Computed values

According to r2SCAN+rVV10, the reaction [C2H3O2]* + WCl5 → Cl* + [C2H3O2]WCl4 at a full inhibitor layer of acetic acid (bound by AcOH + OH* → C2H3O2* + H2O; 3.4 per nm²), less one molecule per cell, on amorphous SiO2 with 4.1×10¹⁴ OH/cm² (supercell area of 1.45 nm²) (remark: not checked against measurements; one patch of a glass that a learned potential made; the slab has a lower form) has a reaction energy (from the separated reactants to the adsorbed products) of -0.97 eV and a reaction energy (from the separated reactants to the separated products) of -0.24 eV. According to optB88-vdW//rev-vdW-DF2, conversion of the ring species cyclo[C(CC)CHCHC(CH)CHCH]* to cyclo[C(C)CHCHC(CC)CHCH]* with release of H* onto Ru(0001) (remark: not checked against measurements) has a reaction energy (each species adsorbed separately) of -0.14 eV. At the rev-vdW-DF2//r2SCAN+rVV10 level, the reaction BuNH2 → C4H10N* + H* (by N-H scission; BuNH2 = butylamine) on amorphous Al2O3 with 7.2×10¹⁴ OH/cm² (supercell area of 1.11 nm²) (remark: not checked against measurements; one patch of a glass that a learned potential made; the slab has a lower form) shows a reaction energy (from the separated reactants to the adsorbed products) of -0.31 eV. At the RPBE//rev-vdW-DF2 level, ZnCl* → Zn* + Cl* on Cu(111) (remark: this method puts whole depositions too far uphill) shows a reaction energy (each species adsorbed separately) of 0.60 eV. At the RPBE//r2SCAN+rVV10 level, the reaction N-H* + WCl5 → N-WCl4* + HCl (first ligand exchange) on β-Si3N4 (0001) surface with NH2 and NH densities of 6.0 and 6.0 nm⁻², respectively (surface supercell of 1.50 nm²) (remark: not checked against measurements; other bonds change too) shows a reaction energy (from the separated reactants to the separated products) of -0.67 eV. According to RPBE//r2SCAN+rVV10, the etch step *WF + *F → WF2(g) (the W is an adatom, and takes F from the terrace) on (110) surface of tungsten carrying 0.9 F per nm² on the terrace (cell area 1.13 nm²) (remark: not checked against measurements; its electronic state is in doubt) has a reaction energy (to the separated products) of 5.13 eV and a desorption energy of the gaseous product of 5.22 eV. According to rev-vdW-DF2, cleavage of fluorine from surface-bound SiCl2F, with SiCl2 and F both staying adsorbed, on Mo5Si3(110) terminated by silicon (remark: not checked against measurements) has a reaction energy (each species adsorbed separately) of 0.01 eV. At the r2SCAN+rVV10 level, the reaction Mo(CO)6 → Mo(CO)5* + CO on silicon (100)-(2×1) surface in which every dimer carries one OH group and one hydrogen atom (OH always on the same side of the row) (supercell area of 1.18 nm²) (remark: not checked against measurements) shows a reaction energy (from the separated reactants to the adsorbed products) of 0.41 eV, a reaction energy (from the separated reactants to the separated products) of 0.59 eV and a desorption energy of the gaseous product of 0.18 eV. At the r2SCAN on r2SCAN+rVV10 geometries level, the reaction Si-N + NH3 → Si-NH2 + H-N of one molecule with one Si-N bond in amorphous-phase Si4O5N2 (search over bonds of this kind, lowest result) (remark: the same calculation in r2SCAN+rVV10 missed its lab check on reaction energies; a learned potential made the glass) shows a reaction energy (from the free gas and the empty glass, negative if favourable) of -1.66 eV. According to optB88-vdW//rev-vdW-DF2, the reaction Pt(CH3)(cod)* → Pt(CH3)* + cod* on Si-terminated PtSi(011) (axes b < a < c) (cod: 1,5-cyclooctadiene) (remark: this method puts whole depositions too far uphill) has a reaction energy (each species adsorbed separately) of -0.35 eV. According to HSE06-D3(BJ)//r2SCAN+rVV10, the reaction [C6H6N]* + Ru(tmm)(CO)3 → [C6H6N]Ru(tmm)(CO)2* + CO (Ru(tmm)(CO)3 = tricarbonyl(trimethylenemethane)ruthenium) at a full inhibitor layer of aniline (bound by aniline + OH* → C6H6N* + H2O; 4.2 per nm²), less one molecule per cell, on amorphous HfO2 with 6.7×10¹⁴ OH/cm² (supercell area of 1.19 nm²) (remark: not checked against measurements; one patch of a glass that a learned potential made) has a reaction energy (from the separated reactants to the adsorbed products) of 1.14 eV and a reaction energy (from the separated reactants to the separated products) of 1.28 eV. According to RPBE//rev-vdW-DF2, the reaction Al(CH3)2* + MoCl4* → Al(CH3)2Cl* + MoCl3* on Mo(110) (remark: this method puts whole depositions too far uphill) has a reaction energy (each species adsorbed separately) of 0.54 eV. At the r2SCAN+rVV10//rev-vdW-DF2 level, the reaction OSiO* → SiO* + O* on Si-terminated NbSi2(10-12) (remark: not checked against measurements; the surface itself rearranges) shows a reaction energy (each species adsorbed separately) of 0.02 eV. According to optB88-vdW//rev-vdW-DF2, surface decomposition of CH3OH* to CH2OH* + H* on the Si termination of tetragonal-phase WSi2(112) (remark: not checked against measurements) has a reaction energy (each species adsorbed separately) of -0.47 eV. At the r2SCAN+rVV10//rev-vdW-DF2 level, the reaction Al(N(CH3)2)(acac)* → Al(N(CH3)2)* + acac* on Al/Sc-terminated Al3Sc(111) (acac: acetylacetonate) (remark: this method puts whole depositions too far uphill) shows a reaction energy (each species adsorbed separately) of 0.42 eV. At the rev-vdW-DF2 level, the reaction Al(CH3CH(CH2)CH3)(Me-amd)* → Al(CH3CH(CH2)CH3)* + Me-amd* on Al/Ir-terminated IrAl(110) (Me-amd: N,N'-dimethylacetamidinate) (remark: this method puts whole depositions too far uphill) shows a reaction energy (each species adsorbed separately) of 0.10 eV. According to ωB97M-V//r2SCAN+rVV10, the reaction OH* + EtOH → OEt* + H2O (EtOH = ethanol) on amorphous TiO2 with 4.1 OH per nm² (1.46 nm² cell) (remark: not checked against measurements; one patch of a glass that a learned potential made) has a reaction energy (from the separated reactants to the adsorbed products) of -0.55 eV, a reaction energy (from the separated reactants to the separated products) of 0.19 eV and a desorption energy of the gaseous product of 0.74 eV. At the PBE0-D3(BJ) on r2SCAN+rVV10 geometries level, the reaction Ge-O + HF → Ge-F + H-O of one molecule with one Ge-O bond in amorphous GeO2 (at one 1.76 Å bond picked as typical, with the attacked Ge bonded to O at 1.74, O at 1.76, O at 1.76 and O at 1.77 Å, and the leaving O to 2 Ge at an angle of 126° to the bond) (remark: the same calculation in r2SCAN+rVV10 missed its lab check on reaction energies; a learned potential made the glass; the attacked bond doesn't fully break) shows a reaction energy (from the free gas and the empty glass, negative if favourable) of 0.19 eV. At the HSE06-D3(BJ)//r2SCAN+rVV10 level, the etch step (*Si)SiCl3 → *SiCl + SiCl2(g) (SiCl2 leaving; once the site has reacted with 2 HCl) on Si0.5Ge0.5(100)-(2×1), with one Cl on each dimer atom (cell area 1.22 nm²) (remark: r2SCAN+rVV10 missed its lab check on desorption; includes the strain of a crowded layer; one random arrangement of the alloy) shows a reaction energy (to the separated products) of 1.57 eV and a desorption energy of the gaseous product of 0.45 eV. At the r2SCAN+rVV10 level, the reaction N-H* + HfCp(NMe2)3 → N-Hf(NMe2)3* + CpH (HfCp(NMe2)3 = (cyclopentadienyl)tris(dimethylamido)hafnium) on AlN(0001) with 3/4 ML NH2 and 1/4 ML NH3 on the top-layer Al atoms (supercell area of 1.00 nm²) (remark: not checked against measurements; the polar slab has an unscreened field) shows a reaction energy (from the separated reactants to the separated products, with the surface annealed) of 0.49 eV. According to rev-vdW-DF2, the H-transfer step from adsorbed CH3NC(CH3)NCH2 to the Ir(111) surface, CH3NC(CH3)NCH2* → CH3NC(CH3)NCH* + H* (remark: not checked against measurements) has a reaction energy (each species adsorbed separately) of 0.12 eV. According to RPBE//rev-vdW-DF2, the reaction Mo(NH2)Cl4* → Mo(NH)Cl4* + H* on Mo/N-terminated β-Mo2N(001) (remark: this method puts whole depositions too far uphill) has a reaction energy (each species adsorbed separately) of 0.13 eV. At the optB88-vdW//rev-vdW-DF2 level, the reaction AlH(CH3)2* + TaCl5* → AlH(CH3)2Cl* + TaCl4* on the Al-terminated Al3Ta(110) surface (remark: this method puts whole depositions too far uphill; the program warned about an electronic state) shows a reaction energy (each species adsorbed separately) of -0.91 eV. According to RPBE//rev-vdW-DF2, the H-transfer step from adsorbed CH3CN to the Ni(111) surface, CH3CN* → CH2CN* + H* (remark: not checked against measurements) has a reaction energy (each species adsorbed separately) of 0.54 eV.